[r2SCAN+rVV10//rev-vdW-DF2] atomic I adlayer on Si-terminated hexagonal MoSi₂(101̄1), in-plane cell area 1.07 nm² (remark: not checked against measurements; the surface itself rearranges): ΔE_f per adsorbate at 7.5 nm^-2 vs. I2(g), mean = -1.22 eV, ΔE_f per adsorbate at 8.4 nm^-2 vs. I2(g), mean = -1.12 eV
[hybrid DFT (HSE06)] diamond (carbon), substitutional iron, net magnetization 0 μB (q = 0), 1 μB (q = -1) (remark: the carrier changes its orbital on the way; such barriers missed their lab check, and real ones can be far lower): E_b (Marcus), electron capture, q = 0 = 1.23 eV
[r2SCAN+rVV10] bare ruthenium(0001), H2O adsorbed on a full inhibitor layer of hexamethyldisilazane (bound by SiMe3(NHSiMe3) → Si2C6H18N* + ½ H2; 1.9 per nm²), A = 1.57 nm² per cell: shortest oxygen–ruthenium distance, from the molecule to the surface = 2.23 angstrom, shortest hydrogen–nitrogen distance, from the molecule to the surface = 1.71 angstrom, percentage elongation of the most stretched O-H bond of the adsorbate = 5 %, net Bader charge of the adsorbed molecule = -0.02 e
[HSE06 on r2SCAN geometries] amorphous In-Ga-Zn oxide (In:Ga:Zn = 1:3:2), O atom (neighbours Ga at 1.90 Å (which has 4 O), Zn at 2.07 Å (3 O), In at 2.08 Å (6 O), In at 2.42 Å (5 O); 3.24 Å from the defect) at an O vacancy (charge +1; the missing O was bonded to 2 In, 1 Ga and 1 Zn; nearest metals In at 2.1 Å, Zn at 2.2 Å, In at 2.4 Å, Ga at 3.0 Å and Zn at 3.1 Å) (remark: not checked against measurements; a learned potential made the glass; this form is never the stable one in HSE06): isotropic component of the ¹⁷O hyperfine tensor = -90.0 MHz, ¹⁷O hyperfine tensor eigenvalue closest to zero = -80.0 MHz, ¹⁷O hyperfine tensor eigenvalue of second-largest magnitude = -80.0 MHz, ¹⁷O hyperfine coupling A_zz (largest-magnitude principal value) = -109 MHz
[RPBE//rev-vdW-DF2] SiH₂* dissociation to SiH* + H* over the Ru/Si-terminated CsCl-type RuSi(110) slab (remark: not checked against measurements): ΔE of reaction with adsorbates at infinite separation = 0.21 eV
[rev-vdW-DF2 on r2SCAN+rVV10 geometries] free-standing h-BN monolayer with one B vacancy and one Ag adatom, at 4% biaxial tensile strain (remark: the same calculation in r2SCAN+rVV10 missed its lab check): E_sheet + E_free atom − E_sheet+atom at the most stable site = 3.98 eV, transition-state energy relative to the isolated atom, for passage through the sheet = -2.72 eV, most favorable site energy, adatom on the perfect sheet as reference = -3.77 eV, E_TS for penetration vs. adatom on the pristine sheet = -2.52 eV
[DFT (r2SCAN)] NiSi (nickel monosilicide) (Pnma), off-center substitutional N at the Si site: point-defect relaxation volume from a 192-site supercell calculation = -2.3 Å3, d_min(defect–Si) = 1.87 angstrom, displacement of the N defect atom from its site center = 0.76 angstrom, Bader charge of the N defect atom = -1.75 e
[ωB97M-V/SMD//B3LYP-D4] aqueous cleavage of the Si-O bond of Si(OH)-O at a bridgehead of the cage Si(OSiH2O)3SiH (a cluster model of SiO2) by HF with H3O⁺, associative mechanism, 3 additional explicit waters, preformed etchant complex at 1 mol/L (remark: this method missed its lab check): electronic energy change on forming the reactant complex from the isolated reactants = -33.9 kJ/mol, electronic energy of TS1 (Si–F bond formation and H transfer) relative to the separated reactants = -11.4 kJ/mol, electronic energy of the adduct intermediate relative to the separated reactants = -28.1 kJ/mol, electronic energy of the second transition state (Si–O bond breaking with hydrogen transfer) with respect to the isolated reactants = -26.9 kJ/mol, electronic energy of the exit-channel complex relative to the separated-reactant asymptote = -60.5 kJ/mol
[binary-encounter-Bethe (BEB) theory on Hartree-Fock orbitals with an ωB97M-V threshold] gaseous TaF3Cl, name: chlorotrifluorotantalum (remark: not checked against measurements; Hartree-Fock's electronic state may differ from DFT's): total EI cross section (70 eV) = 8.75 Å², total EI cross section (100 eV) = 9.08 Å², total EI cross section (200 eV) = 7.95 Å², total EI cross section (500 eV) = 5.08 Å², total EI cross section (1000 eV) = 3.19 Å²
[DFT (PBEsol)] polar o-Hf₀.₅Zr₀.₅O₂ with 6.25% of the cations replaced by Ti, zero stress, single Hf₁₅Zr₁₅Ti₂O₆₄ SQS, homogeneous polarization switching via the tetragonal phase (remark: not checked against measurements): polarisation switching barrier = 54.8 meV per formula unit, energy offset of the reversed-polarization state from the starting state, without dopant migration = 2.1 meV per formula unit, P_s = ΔP/2 along the c axis = 54.4 μC/cm²
[PBE0-D3(BJ)//ωB97X-D3(BJ)] the gas-phase dissociation MoO2Cl(NMe2) → MoOCl(NMe2) + O (remark: not checked against measurements; a ground state's spin is unsure): bond dissociation energy at 0 K = 6.36 eV
[r2SCAN-D4//ωB97X-D3(BJ)] reactant complex of the gas-phase ligand exchange TiCpCl3 + BH3 → TiHCpCl2 + BH2Cl, singlet spin state (remark: not checked against measurements): enthalpy change from the free reactants at 298 K = -30.4 kJ/mol
[optB88-vdW//rev-vdW-DF2] SiH3Br adsorbed on Si-terminated tetragonal WSi2(112) (remark: the same calculation in rev-vdW-DF2 missed its lab check): adsorption energy E_ads (negative = bound) = -0.45 eV, ΔE_form with SiH₄, HBr and H₂ gases as the energy reference = -1.21 eV
[RPBE ΔSCF on r2SCAN+rVV10 geometries] bare Mo(110), N atom (bonded to 2 C, and to Mo of the surface) of intact adsorbed 1,2,4-triazole, coverage 0.89 per nm² (remark: its lab check passed, but had no case like this): E_B(N 1s) (E_F = 0, calibrated to one experimental line) = 398.20 eV
[DFT (r2SCAN)] wurtzite-structure Al₀.₆₇Sc₀.₃₃N with 50% of its cation sites occupied by Ga, fully relaxed Ga₂₄Sc₁₆Al₈N₄₈ supercell, one special quasi-random structure (remark: the same calculation in r2SCAN+rVV10 missed its lab check): kt² = 10.5 %
[PW6B95-D3(BJ)//ωB97X-D3(BJ)] gas-phase proton-transfer reaction Ga(CH₃)₃ + CH₃OH → Ga(CH₃O)(CH₃)₂ + CH₄: enthalpy change of the reaction at 298 K = -91.4 kJ/mol
[DFT (r2SCAN)] interstitial H near the interface of monoclinic HfO2(001) on amorphous SiO2, 4.7 Å into the monoclinic HfO2 from interface 1, bonded to 1 O at charge +1, bonded to 3 Hf at charge -1, Fermi level at the VBM of monoclinic HfO2, against H2 molecules (remark: one site in one model; not checked against measurements): formation energy (q = +1) = -1.84 eV, formation energy (q = -1) = 4.61 eV
[rev-vdW-DF2] FeSi-type PtAl (remark: not checked against measurements): Gibbs energy of formation, harmonic approximation, 200 °C = -1.020 eV atom⁻¹, Gibbs energy of formation, harmonic approximation, 300 °C = -1.016 eV atom⁻¹, Gibbs energy of formation, harmonic approximation, 400 °C = -1.013 eV atom⁻¹
[r2SCAN on HSE06 geometries] C-type yttrium oxide, oxygen vacancy, charge -1, spin 1/2, about C1 symmetry, nucleus: O with 4 Y at 2.21 to 2.29 Å, 4.54 Å from the atom with the most spin (remark: the sign means little, as η is near 1): ¹⁷O quadrupole coupling constant = 1.14 MHz
[a collision-limit estimate on PBE0-D3(BJ)] gas-phase reaction Se(OSiMe3)2 → Se(OSiMe3) + OSiMe3 (remark: not checked against measurements): log10(k∞,max/s⁻¹) at 200 °C = -11.4, log10(k∞,max/s⁻¹) at 300 °C = -5.9, log10(k∞,max/s⁻¹) at 400 °C = -2.0
[LDA on rescaled PBEsol geometries] Pb (lead) (Fm3̄m), (100) surface plane, unreconstructed surface (remark: not checked against measurements): work function Φ = 4.10 eV; vs lab value: work function = 4.01 eV ((100) face)
[HSE06 on r2SCAN geometries] amorphous In-Ga-Zn oxide (In:Ga:Zn = 3:1:1), In atom (neighbours O at 2.11, 2.12, 2.15 and 2.16 Å; nearest metal Zn at 3.28 Å; 2.1 Å from the defect) with the most spin in its sphere at an O vacancy holding one H (charge 0; as H on metal; the missing O was bonded to 3 In; nearest metals In at 2.0 Å, In at 2.1 Å, In at 2.1 Å, Ga at 3.5 Å and In at 3.8 Å) (remark: not checked against measurements; a learned potential made the glass; it may ionize in a larger cell; this method's Ga and In couplings were 30 to 70% too small in two measured radicals; the isotropic part lacks core polarization; this form is never the stable one in HSE06): ¹¹⁵In isotropic hyperfine coupling constant = 4929 MHz, ¹¹⁵In HFCC (smallest-magnitude principal component) = 4849 MHz, principal ¹¹⁵In hyperfine coupling constant of intermediate magnitude = 4857 MHz, principal value of A(¹¹⁵In) with the largest magnitude = 5081 MHz
[ωB97X-D3(BJ)] gaseous MoO2(OC6H5)Cl: total dipole moment = 3.42 D
[HSE06 on r2SCAN geometries] amorphous ternary oxide containing gallium and zinc in a mole ratio of 1 to 2, O atom (bonded to 2 Ga and 1 Zn; to 2 Ga without the defect; 3.43 Å from the defect) at an O vacancy holding two H (charge 0; as two H on metals; the missing O was bonded to 2 Ga and 1 Zn; nearest metals Ga at 1.8 Å, Zn at 2.0 Å, Zn at 2.5 Å, Zn at 2.6 Å and Zn at 3.5 Å) (remark: such values missed their lab check; a learned potential made the glass; includes a lasting rearrangement of the glass): ¹⁷O NMR quadrupolar coupling parameter C_Q = 5.21 MHz
[ωB97X-D3(BJ)] gaseous In(SH), name: (sulfanyl)indium: distance between In and S = 2.463 angstrom
[r2SCAN ΔSCF on HSE06 geometries] SiO₂ film on (112̄0)-oriented 4H-SiC, Si atom (bonded to 1 O at 1.67 Å and 3 C at 1.81 to 1.92 Å; 1.8 Å from the defect's centre; 0.8 Å into the 4H-SiC from the interface) at a C dangling bond (backed by three Si) (charge -1; 0.8 Å into the 4H-SiC from the interface) in a stack (remark: atoms' shifts narrowly missed their lab check; one small model of the interface; the frozen core made Si's shifts 12% too large in test molecules): ΔE_B(Si 2p) relative to the mean E_B inside the 4H-SiC without the defect = -0.42 eV
[a collision-limit estimate on PBE0-D3(BJ)] gas-phase reaction SiEtCl3 → SiEtCl2 + Cl (remark: not checked against measurements): log10(k∞,max/s⁻¹) at 200 °C = -33.1, log10(k∞,max/s⁻¹) at 300 °C = -24.4, log10(k∞,max/s⁻¹) at 400 °C = -18.2
[r2SCAN+rVV10] one adsorbed Mo atom on an Al(111) substrate (remark: functionals disagree on its spin): energy change for site exchange with a surface atom = -2.746 eV
[HSE06 on r2SCAN geometries] amorphous In-Ga oxide (In:Ga = 3:1), In atom (neighbours O at 2.07, 2.09, 2.11, 2.13 and 2.36 Å; nearest metal In at 3.26 Å; 1.96 Å from the defect) at an O vacancy holding one H (charge 0; as H on metal; the missing O was bonded to 4 In; nearest metals In at 1.9 Å, In at 2.0 Å, In at 2.4 Å, In at 3.8 Å and In at 3.8 Å) (remark: not checked against measurements; a learned potential made the glass; it may ionize in a larger cell; this method's Ga and In couplings were 30 to 70% too small in two measured radicals; the isotropic part lacks core polarization; this form is never the stable one in HSE06): ¹¹⁵In isotropic hyperfine coupling constant = 487 MHz, ¹¹⁵In HFCC (smallest-magnitude principal component) = 466 MHz, principal ¹¹⁵In hyperfine coupling constant of intermediate magnitude = 470 MHz, principal value of A(¹¹⁵In) with the largest magnitude = 526 MHz
[CCSD(T)//ωB97X-D3(BJ)] SiF₃(O₂CH) → SiF₂(O₂CH) + F (gas phase) (remark: not checked against measurements): bond dissociation energy at 0 K = 6.85 eV
[HSE06 ΔSCF on r2SCAN geometries] α-quartz silica, fluorine dopant on an oxygen site adjacent to a germanium dopant on a silicon site, charge -1, atom: F with 1 Si at 1.69 Å, part of the defect (remark: such values missed their lab check, which had only other elements): F 1s core-level shift with respect to F_O in the +1 charge state = -6.67 eV
[rev-vdW-DF2] layer of adsorbed CH₃ on silicon-terminated NiSi₂ (111), in-plane cell area 1.15 nm²: work function of the adsorbate-covered surface at 7.8 per nm² = 3.87 eV, adsorbate Bader charge, averaged over the adlayer, at 7.8 adsorbates/nm² = -0.63 e